DFT results

We ran PBEsol ΔSCF on r2SCAN+rVV10 geometries on an N atom (in C12H31N4W; bonded to 2 C and W) of reacted W(NtBu)2(NMe2)2 (turned into C12H31N4W (with H from the slab, on O)) on OH-terminated α-quartz SiO$_{2}$(0001) with 9.7 OH nm⁻² as geminal silanols (surface concentration Γ = 0.70 nm⁻²) (remark: not checked against measurements; other products may be lower) and found that its core-level N 1s binding-energy shift (relative to N bonded to 2 C and W in gaseous W(NtBu)2(NMe2)2) is -0.42 eV.